formula & symmetry & case & method & result \\
\hline
CaMgCu2P2 & P-3m1 & - & DFT (LDA) & density of states within about 0.2 eV of the Fermi energy 0.086 states/eV per atom \\
TiMoCo & Imm2 & on the lattice of WMoCo & DFT (r2SCAN) & density of states within about 0.2 eV of the Fermi energy 1.052 states/eV per atom; avg. Fermi velocity v_F 2.451 10⁵ m/s; G_Hill 55.82 GPa; E_Hill 152.9 GPa; ν_VRH 0.369; polycrystalline longitudinal sound velocity 5.813 km/s \\
MgLa2CoCu & P4/mmm & - & SCAN & density of states within about 0.2 eV of the Fermi energy 0.615 states/eV per atom \\
ordered Hf2Sc0.5Ga0.5N & P-6m2 & - & MGGAC & density of states within about 0.2 eV of the Fermi energy 0.422 states/eV per atom \\
AlB4N3As2 & R3m & - & GFN1-xTB (tight binding) & density of states within about 0.2 eV of the Fermi energy 0.016 states/eV per atom; G_Hill 71.12 GPa; E_Hill 189.2 GPa; elastic constant C11 268.6 GPa; elastic constant C12 173.9 GPa; elastic constant C13 84.58 GPa \\
TiAl2 & Cmmm & at 6 GPa & DFT-PBEsol & density of states within about 0.2 eV of the Fermi energy 0.425 states/eV per atom \\
CoAg2AuIn2 & P-4m2 & - & hybrid DFT (HSE06) & density of states within about 0.2 eV of the Fermi energy 0.281 states/eV per atom \\
GST124 & R-3m & biaxially strained by +1.5% in the (0001) plane & DFT (r2SCAN) & density of states within about 0.2 eV of the Fermi energy 0.387 states/eV per atom; average of the two in-plane principal stresses (tension taken as positive) 0.903 GPa \\